Simulation summary

| crystal | symmetry | case | method | remark | formation energy E_f [eV] |
|---|---|---|---|---|---|
| Ti₄As₃ | No. 220 | neutral missing Ti atom (V(Ti)), As-rich limit, 28-atom supercell | PET-OMat-S (machine-learned potential) | - | -0.34 |
| BaPdSbO₆ | No. 149 | neutral native Pd interstitial (Pdᵢ), 27-atom cell, μi = μi(pure element) | SevenNet-0 (machine-learned potential) | doubtful | -0.59 |
| BiInSb6Te12 | P1 | neutral Sb vacancy (site 1 of 6), 40-atom cell, from the pure elements | r2SCAN+D3(BJ) | - | 1.81 |
| SrAuSi | P3m1 | neutral Au vacancy, 54-atom cell, from the pure elements | HSE06 hybrid DFT | doubtful: it includes the strain energy of another functional's geometry | 2.37 |